Calculated properties

Al2WO6 (#136), at 600 K by r²SCAN => phononic part of the thermal conductivity for heat flow along the crystallographic a axis 6.6 W/m·K, κ_lat (b axis) 6.6 W/m·K, lattice part of the thermal conductivity along c 5.8 W/m·K